DFT results

Compound & Space group & System & Functional & Result & observed \\
\hline
La2Au4ZnGe & R-3m & - & DFT (PBEsol) & D_calc 11.70 g/cm3; average distance from each atom to its closest neighbor 2.838 Å; unit-cell edge length a 5.024 Å; unit-cell parameter c 23.44 Å; mean distance d_avg of the 8 nearest atoms from the Zn site 2.961 Å & - \\
AlGa3N4 & P-43m & +2% equibiaxial strain in (001) & DFT (PBEsol) & D_calc 5.355 g/cm3; average distance from each atom to its closest neighbor 1.926 Å; minimum distance from Ga to its nearest neighbors 1.958 Å; longest center-to-vertex distance in the Ga coordination polyhedron 1.959 Å; out-of-plane strain normal to (001) -2.252 % & - \\
gallium(III) phosphide & Fmm2 & - & rev-vdW-DF2 & D_calc 3.496 g/cm3; average distance from each atom to its closest neighbor 2.259 Å; unit-cell edge length a 3.967 Å; lattice constant b 7.195 Å; unit-cell parameter c 6.703 Å; mean distance d_avg of the 3 nearest atoms from the Ga site 2.263 Å & GaP (zincblende, F-43m): density = 4.13 g/cm³ (300 K) \\
NbTaC2 & P-6m2 & - & DFT-LDA & D_calc 9.704 g/cm3; average distance from each atom to its closest neighbor 2.120 Å; unit-cell edge length a 3.672 Å; unit-cell parameter c 4.365 Å; mean distance d_avg of the 4 nearest atoms from the C site 2.136 Å & - \\
CuAgCd & Imma & - & DFT (PBEsol) & D_calc 9.591 g/cm3; average distance from each atom to its closest neighbor 2.659 Å; unit-cell edge length a 4.958 Å; lattice constant b 5.532 Å; unit-cell parameter c 7.166 Å; mean distance d_avg of the 16 nearest atoms from the Cd site 3.077 Å & - \\
rocksalt lithium chloride & Fm-3m & +0.8% equibiaxial strain in (110) & DFT (PBEsol) & D_calc 2.147 g/cm3; average distance from each atom to its closest neighbor 2.535 Å; minimum distance from Li to its nearest neighbors 2.535 Å; longest center-to-vertex distance in the Li coordination polyhedron 2.551 Å; out-of-plane strain normal to (110) -0.434 % & unstrained LiCl (rock-salt, Fm-3m): density = 2.068 g/cm³ (298 K) \\
indium(III) phosphide & P63/mmc & - & r2SCAN meta-GGA & D_calc 5.744 g/cm3; average distance from each atom to its closest neighbor 2.763 Å; unit-cell edge length a 3.858 Å; unit-cell parameter c 6.540 Å; minimum distance from In to any other atom 2.763 Å & InP (cubic, F-43m): density = 4.81 g/cm³ (300 K) \\
germanium oxide & P3121 & pressurized to 6 GPa & DFT-LDA & D_calc 5.091 g/cm3 & GeO2 (phase not stated) at ambient pressure: density = 4.28 g/cm³ \\
LuHf & P-6m2 & - & DFT (PBE) & D_calc 11.67 g/cm3; average distance from each atom to its closest neighbor 3.248 Å; unit-cell edge length a 3.331 Å; unit-cell parameter c 5.234 Å; mean distance d_avg of the 12 nearest atoms from the Lu site 3.290 Å & - \\
Mo4AlSe8 & F-43m & - & DFT (PBE) & D_calc 6.376 g/cm3; average distance from each atom to its closest neighbor 2.455 Å; unit-cell edge length a 10.28 Å; mean distance d_avg of the 4 nearest atoms from the Al site 2.424 Å & - \\
LiK5S6 & Amm2 & - & DFT (PBE) & D_calc 1.816 g/cm3; average distance from each atom to its closest neighbor 2.598 Å; unit-cell edge length a 5.819 Å; lattice constant b 14.92 Å; unit-cell parameter c 8.314 Å; mean distance d_avg of the 6 nearest atoms from the K site 3.213 Å & - \\
PCoS3 & P4mm & - & rev-vdW-DF2 & D_calc 3.468 g/cm3; average distance from each atom to its closest neighbor 2.191 Å; unit-cell edge length a 4.172 Å; unit-cell parameter c 5.120 Å; mean distance d_avg of the 4 nearest atoms from the P site 2.369 Å & - \\
WMo & Cmm2 & - & DFT (PBEsol) & D_calc 14.95 g/cm3; average distance from each atom to its closest neighbor 2.714 Å; unit-cell edge length a 3.145 Å; lattice constant b 4.457 Å; unit-cell parameter c 13.30 Å; mean radius of the first coordination shell around the molybdenum site 2.861 Å & - \\
Au3Pb2Sb3O8 & R32 & - & DFT (PBE) & D_calc 9.742 g/cm3; average distance from each atom to its closest neighbor 2.277 Å; unit-cell edge length a 8.932 Å; unit-cell parameter c 11.09 Å; mean distance d_avg of the 8 nearest atoms from the Pb site 2.754 Å & - \\
CdPbO2 & P4mm & - & rev-vdW-DF2 & D_calc 8.185 g/cm3; average distance from each atom to its closest neighbor 2.266 Å; unit-cell edge length a 4.263 Å; unit-cell parameter c 3.926 Å; mean distance d_avg of the 4 nearest atoms from the Cd site 2.219 Å & - \\
PdPt & R-3m & - & DFT-LDA & D_calc 17.39 g/cm3; average distance from each atom to its closest neighbor 2.726 Å; unit-cell edge length a 2.726 Å; unit-cell parameter c 13.42 Å; mean distance d_avg of the 12 nearest atoms from the Pt site 2.731 Å & - \\
Zr3BaO6 & P4/mmm & - & DFT (PBEsol) & D_calc 6.035 g/cm3; average distance from each atom to its closest neighbor 2.200 Å; unit-cell edge length a 4.126 Å; unit-cell parameter c 8.194 Å; mean radius of the first coordination shell around the zirconium site 2.436 Å & - \\
PtCo4Mn5 & P4/mmm & - & DFT (PBEsol) & D_calc 9.939 g/cm3; average distance from each atom to its closest neighbor 2.465 Å; unit-cell edge length a 2.852 Å; unit-cell parameter c 14.49 Å; mean distance d_avg of the 8 nearest atoms from the Pt site 2.634 Å & - \\
V5TaC4Si2 & P-3m1 & - & DFT-LDA & D_calc 7.077 g/cm3; average distance from each atom to its closest neighbor 2.112 Å; unit-cell edge length a 2.946 Å; unit-cell parameter c 16.86 Å; mean radius of the first coordination shell around the vanadium site 2.028 Å & - \\
Cd4SSe3 & Pm & - & DFT (PBEsol) & D_calc 5.454 g/cm3; average distance from each atom to its closest neighbor 2.582 Å; unit-cell edge length a 6.955 Å; lattice constant b 4.261 Å; unit-cell parameter c 7.385 Å; β (conventional cell) 90.03 deg & - \\
SnAl2Zn3O8 & Cm & - & r2SCAN meta-GGA & D_calc 5.513 g/cm3; average distance from each atom to its closest neighbor 1.922 Å; unit-cell edge length a 17.16 Å; lattice constant b 3.188 Å; unit-cell parameter c 5.505 Å; β (conventional cell) 96.29 deg & - \\
MoLa2O6 & R-3 & - & DFT (PBE) & D_calc 4.239 g/cm3; average distance from each atom to its closest neighbor 2.021 Å; unit-cell edge length a 6.410 Å; unit-cell parameter c 15.52 Å; mean distance d_avg of the 6 nearest atoms from the Mo site 1.932 Å & - \\
Mg2Bi2O7 & C2/m & - & r2SCAN meta-GGA & D_calc 5.926 g/cm3; average distance from each atom to its closest neighbor 2.014 Å; unit-cell edge length a 6.819 Å; lattice constant b 9.118 Å; unit-cell parameter c 5.335 Å; β (conventional cell) 102.1 deg & - \\
sulphur & C2/m & - & DFT (PBEsol) & D_calc 3.162 g/cm3; average distance from each atom to its closest neighbor 2.366 Å; unit-cell edge length a 6.238 Å; lattice constant b 3.447 Å; unit-cell parameter c 4.704 Å; β (conventional cell) 93.20 deg & S (octahedral (orthorhombic), Fddd): density = 2.07 g/cm³ (273 K) \\